rev-vdW-DF2 run on Ru(cyclo[C(CH(CH2)(CH3))CHCHC(CH3)CHCH]) adsorbed on Ru(10-15) finished: nearest-neighbor distance from adsorbate Ru to surface Ru = 2.46 Å, nearest-neighbour C_ads–Ru_surf distance = 2.10 Å, length of the longest C-C bond within the adsorbed species = 1.54 Å, longest Ru-C bond length in the adsorbate = 2.31 Å